r2SCAN+D3(BJ)-ATM gives Zn_Al (next to 4 As) in InAl3As3Sb [Pm, #6] (1 in 12) a ΔE_sub of 1.05 eV.